formula	space group	functional	result
Ni2PtZnN	P4/mmm, no. 123	MACE-MPA-0 (machine-learned potential)	elastic constant C44 36.46 GPa; highest zone-centre vibration of the computed cell 520.0 cm⁻¹; Poisson's ratio (Hill average) 0.356; longitudinal speed of sound in a polycrystal 4.594 km/s; transverse speed of sound in a polycrystal 2.175 km/s; elastic Debye temperature 322.3 K
Mg2Ag2Sr3P4	P-3m1, no. 164	PET-OMat-S (machine-learned potential)	elastic constant C44 34.18 GPa; Poisson's ratio (Hill average) 0.231; longitudinal speed of sound in a polycrystal 4.990 km/s; transverse speed of sound in a polycrystal 2.953 km/s; elastic Debye temperature 339.0 K
Zn2CdBe2S5	R3m, no. 160	SevenNet-l3i5 (machine-learned potential)	elastic constant C44 26.35 GPa; Poisson's ratio (Hill average) 0.319; longitudinal speed of sound in a polycrystal 5.549 km/s; transverse speed of sound in a polycrystal 2.862 km/s; elastic Debye temperature 358.4 K
AgCu	P-3m1, no. 164	EAM (force field)	elastic constant C44 29.34 GPa; Poisson's ratio (Hill average) 0.370; longitudinal speed of sound in a polycrystal 4.025 km/s; transverse speed of sound in a polycrystal 1.829 km/s; elastic Debye temperature 249.5 K